First-principles data

Within DFT (LDA), RuVMo2N2 [Amm2] is found to have a near-Fermi-level density of states (DOS, window half-width ≈ 0.2 eV) of 0.955 states/eV per atom.
Ti<sub>3</sub>W<sub>5</sub> [Im-3m, no. 229] was studied in DFT-r2SCAN, where its near-Fermi-level density of states (DOS, window half-width ≈ 0.2 eV) equals 1.268 states/eV per atom.
Within DFT-r2SCAN, Au<sub>7</sub>Al<sub>3</sub> [C2/m, no. 12] is found to have a near-Fermi-level density of states (DOS, window half-width ≈ 0.2 eV) of 0.225 states/eV per atom.
Within DFT-r2SCAN, MnPd<sub>3</sub>Ag<sub>4</sub> [Immm, no. 71] is found to have a near-Fermi-level density of states (DOS, window half-width ≈ 0.2 eV) of 0.294 states/eV per atom, a spin polarization around the Fermi energy of -12.98 % and a largest single-site spin moment (m<sub>max</sub>) of 4.247 Bohr magnetons.
Within DFT-HSE06, ZnAsP [P3m1, no. 156] (cell parameters taken from ZnSbP) is found to have a near-Fermi-level density of states (DOS, window half-width ≈ 0.2 eV) of 0.294 states/eV per atom and an average band velocity magnitude at E<sub>F</sub> of 8.528 10⁵ m/s.
Within mBEEF, Cu<sub>2</sub>Se<sub>3</sub> [Cmcm, no. 63] (+1.6% isotropic strain within the (010) plane) is found to have a near-Fermi-level density of states (DOS, window half-width ≈ 0.2 eV) of 0.485 states/eV per atom.
Within SCAN+rVV10, Nb5Ru [P4/mmm] (-1% biaxial strain in the (001) plane) is found to have a near-Fermi-level density of states (DOS, window half-width ≈ 0.2 eV) of 0.716 states/eV per atom.
Within DFT-r2SCAN, Ti<sub>2</sub>CoNiSi<sub>2</sub> [R3m, no. 160] (under biaxial strain of +3% in the (0001) plane, other dimensions fixed) (remark: doubtful: the average over energy may be far from the value at the Fermi level itself, and can even change the other way) is found to have a near-Fermi-level density of states (DOS, window half-width ≈ 0.2 eV) of 0.681 states/eV per atom.
Within r²SCAN+rVV10+SOC, TiIrCu<sub>4</sub> [F-43m, no. 216] is found to have a near-Fermi-level density of states (DOS, window half-width ≈ 0.2 eV) of 0.772 states/eV per atom.
Within OFR2, Ti<sub>2</sub>VPtN [P4/mmm, no. 123] (-1.5% isotropic strain within the (110) plane) is found to have a near-Fermi-level density of states (DOS, window half-width ≈ 0.2 eV) of 0.589 states/eV per atom, an energy relative to the unstrained structure of 8.728 meV/atom and an average in-plane stress (σ<sub>xx</sub> + σ<sub>yy</sub>)/2 (tensile > 0) of -7.247 GPa.
Lu4ScAl5 [P4/mmm] was studied in MS-B86bl, where its near-Fermi-level density of states (DOS, window half-width ≈ 0.2 eV) equals 0.394 states/eV per atom.
Cr6PdGa [Pm-3] was studied in DFT-PBEsol, where its near-Fermi-level density of states (DOS, window half-width ≈ 0.2 eV) equals 0.834 states/eV per atom.
Within rVV10, IrZrTe<sub>4</sub> [P2/m, no. 10] is found to have a near-Fermi-level density of states (DOS, window half-width ≈ 0.2 eV) of 0.513 states/eV per atom, a polycrystalline shear modulus in the Voigt-Reuss-Hill approximation of 11.46 GPa, a Young's modulus (Voigt–Reuss–Hill average) of 30.71 GPa, a Hill-averaged Poisson ratio of 0.339, an isotropic aggregate V<sub>P</sub> of 2.490 km/s and a shear sound speed (polycrystalline) of 1.228 km/s.
Within PBEsol+SOC, Ti<sub>3</sub>MnFe<sub>2</sub> [P4/mmm, no. 123] (remark: doubtful) is found to have a near-Fermi-level density of states (DOS, window half-width ≈ 0.2 eV) of 0.592 states/eV per atom and a largest single-site spin moment (m<sub>max</sub>) of 0.452 Bohr magnetons.
Within DFT-r2SCAN, MgZnSiAl<sub>2</sub> [I4mm, no. 107] (under uniaxial strain of +2% in the [110] direction) is found to have a near-Fermi-level density of states (DOS, window half-width ≈ 0.2 eV) of 0.298 states/eV per atom, an energy relative to the unstrained structure of 1.349 meV/atom and an axial stress under uniaxial loading (tensile positive) of 1.384 GPa.
FeCo<sub>2</sub>Ge [P4/mmm, no. 123] (under biaxial strain of +1.6% in the (001) plane, other dimensions fixed) was studied in TM, where its near-Fermi-level density of states (DOS, window half-width ≈ 0.2 eV) equals 0.447 states/eV per atom, its average band velocity magnitude at E<sub>F</sub> equals 3.928 10⁵ m/s, its spin polarization around the Fermi energy equals -10.33 % and its largest single-site spin moment (m<sub>max</sub>) equals 2.848 Bohr magnetons.